AlSrGeH (P3m1, trigonal) by r²SCAN => rigidity modulus 44 GPa, Young's modulus E 103 GPa
Ti8C5 (R-3m) by r²SCAN => heat of formation -0.85 eV per atom
SrSn₃Se₄ (strontium tin selenide) (R-3m, rhombohedral), (01-18) face by r²SCAN+rVV10 => E_vac − E_VBM 4.33 eV
kyanite-type Al₂GeO₅ (P-1, triclinic) by r²SCAN => r2SCAN-BTE phonon thermal conductivity at 300 K, maximised over all directions 24.04 W/m-K
AgZn₂F₅ (silver zinc fluoride) (Cmcm, orthorhombic) by r²SCAN => calculated bandgap energy 1.88 eV
ordered InAs₀.₇₅P₀.₂₅ (P-43m, cubic) by HSE => calculated bandgap energy 0.65 eV
CoV₂O₁₀P₂ (P2₁/c, monoclinic) by r²SCAN+U, with HSE06's ε∞ => static dielectric constant 8.9
SrSc2Se4 (Fd-3m) by r²SCAN => theoretical density 4.04 g/cm^3, formation energy ΔE_cp relative to the most competing phases 142 meV/atom, cohesion energy 4.81 eV per atom
Ti2MoB6 (P6/mmm), spin-orbit: if heavy by r²SCAN => electrical resistivity due to phonon scattering at 300 K in the direction of highest conductivity (r²SCAN plus any spin-orbit coupling correction) 10.96 μΩ·cm, maximum-to-minimum directional resistivity ratio from r2SCAN with any spin-orbit coupling correction 1.50, phonon-limited resistivity at 77 K from the Ziman formula (r2SCAN, including any spin-orbit correction) 1.04 μΩ·cm, relative increase in electron-phonon resistivity with temperature at 300 K in r²SCAN (spin-orbit correction included, if any) 0.455 % per K, Drude relaxation time at 300 K 14.43 fs, intraband plasma energy at the r2SCAN level 5.25 eV
SnGa₄Sb₂Te (I-4, tetragonal), temperature: 900, bands: hse06, carriers: electrons, doping: 19 by AMSET without the carriers' screening of phonons (r²SCAN's bands fitted to HSE06's, with spin-orbit coupling) => electron POP scattering rate at 900 K (undoped crystal) 18.2 per ps, Seebeck coefficient calculated with AMSET at 900 K and an electron concentration of 10¹⁹ cm⁻³ -298 uV/K
LiCu₂Ga₄ intermetallic (P4/mmm, tetragonal) by r²SCAN => rigidity modulus 45 GPa, Young's modulus E 113 GPa
hexagonal PdTe by Ziman's formula (on r²SCAN's electron-phonon coupling, with PBEsol's spin-orbit correction) => relative increase in electron-phonon resistivity with temperature at 300 K in r²SCAN (spin-orbit correction included, if any) 0.343 % per K
Ho₂ZnSb₄ (holmium zinc antimonide) (P-4m2, tetragonal) by r²SCAN => rigidity modulus 32 GPa, Young's modulus E 83 GPa
MgCd₂Se₃ (magnesium cadmium selenide) (Imm2, orthorhombic) by HSE => calculated direct band gap 2.11 eV, theoretical density 4.80 g/cm^3, formation energy ΔE_cp relative to the most competing phases 3 meV/atom
HfTe₅ (hafnium telluride) (Cmcm, orthorhombic) by r²SCAN => visible light transmittance of a film 10 nm thick 43 %, plasmonic FOM (−Re ε/Im ε) at 633 nm 0.00, reflectance at 633 nm 47 %, reflectance contrast between polarisations at 633 nm 32 points, avg. imaginary dielectric constant from band-to-band transitions (800–2500 nm) 33.5, volume-normalized absorption cross-section of a small spherical particle in water, averaged over λ = 700–1350 nm 3.7 μm² per μm³
gamma-InSe (R3m) by r²SCAN+rVV10 with the gap of HSE06, with independent particles => maximum principal long-wavelength index of refraction 2.87, Wemple–DiDomenico oscillator energy 3.4 eV